Computed values

## PdNi2Ge2 (#6), (010) face, 5.5 Å thick film
r2SCAN+rVV10 results
WF: 4.85 eV

## Ag5Cu3 (Pmm2), Au substituting for Ag (next to 7 Ag and 6 Cu), 1 in 20
DFT (r2SCAN) results
density of electronic states g(E) within roughly 0.4 eV on either side of the Fermi level: 0.270 states/eV per atom

## CdZnO2 (P2), Ga substituting for Cd (site 2 of 2), 1 in 6
DFT (PBEsol) results
energy of substitution: -1.60 eV

## Ti3FeRh2 (#123), (110) face, 6.2 Å thick film
DFT-LDA results
theoretical E_gap: 0.00 eV

## RhF3 (rhodium trifluoride) (#227), neutral Rh vacancy, fluorine-rich, 32 atoms/cell
DFT-LDA results
remark: doubtful: it includes the strain energy of another functional's geometry
defect formation enthalpy ΔHf: -3.04 eV

## Ti5Pt4Pd (P4/mmm), (110) surface, 7.9 Å film
r2SCAN+D3(BJ)-ATM+SOC results
density of electronic states g(E) within roughly 0.2 eV on either side of the Fermi level: 1.142 states/eV per atom

## Ti4AgZn, (110)-oriented slab, ca. 8 Å thick, outermost silver exchanged for gold
DFT (PBEsol) results
average nearest-neighbor distance: 2.722 angstrom
geometric thickness (center to center of the outermost atoms): 6.210 angstrom
first-neighbor distance from a substitutional site to the film's host atoms: 2.740 angstrom

## DyCuSn (#186)
TASK results
density of electronic states g(E) within roughly 0.2 eV on either side of the Fermi level: 1.519 states/eV per atom
spin polarization around the Fermi energy: -93.64 %
maximum spin magnetic moment on a single atom: 4.749 μB